First-principles data

compound & symmetry & functional & small-sphere absorption in water over the 400–700 nm range [μm²/μm³] & small-sphere absorption in water over the 700–1350 nm range [μm²/μm³] \\
\hline
CaYBi & I4/mmm & r2SCAN+rVV10 & 9.5 & 7.2 \\
SrPd4Zn6 & P-6m2 & r2SCAN meta-GGA & 28 & 1.9 \\
TlSe-type InGaSe2 & I4/mcm & r2SCAN+rVV10 & 8.2 & 4.4 \\
Ta3Al3C & Fd-3m & r2SCAN meta-GGA & 12 & 4.3 \\
Ca3Pd4Al7 & C2/m & r2SCAN meta-GGA & 21 & 4.1 \\
CrRh2Au & P4/mmm & r2SCAN meta-GGA & 11 & 2.5 \\
HfPd6Ga & P4/mmm & r2SCAN meta-GGA & 9.8 & 3.4 \\
Hf2Ti2C3 & C2/m & r2SCAN meta-GGA & 14 & 6.6 \\
MgZrNiRh & F-43m & r2SCAN meta-GGA & 14 & 9.8 \\
Zr2RuIr3Si4 & P-4m2 & r2SCAN meta-GGA & 12 & 7.3 \\
Nb5VSb2 & P-4m2 & r2SCAN meta-GGA & 10 & 3.6 \\
TiV3C2As2 & P3m1 & r2SCAN meta-GGA & 15 & 4.3 \\
HfTi3Zn2 & P4mm & r2SCAN meta-GGA & 14 & 4.2 \\
Zn5In & Cmmm & r2SCAN meta-GGA & 6.0 & 0.25 \\
fcc cerium metal & - & r2SCAN meta-GGA & 6.9 & 2.3 \\
LaGaSi & I4_1md & r2SCAN meta-GGA & 15 & 5.6 \\
ZrPdAgAl & F-43m & r2SCAN meta-GGA & 16 & 5.9 \\
Hf5NbIn2 & I4/mmm & r2SCAN meta-GGA & 14 & 4.9 \\
Tm2NiSn6 & Cmmm & r2SCAN meta-GGA & 13 & 4.1 \\
Pt2CuGe & Cmcm & r2SCAN meta-GGA & 17 & 5.3 \\
Sc6Sn2CN & P4/mmm & r2SCAN meta-GGA & 13 & 5.5 \\
Li2CaSi & Pmmn & r2SCAN meta-GGA & 14 & 1.6 \\
La2IrS & R-3m & r2SCAN+rVV10 & 9.4 & 8.7 \\
Pt2AgB & R-3m & r2SCAN meta-GGA & 21 & 4.6 \\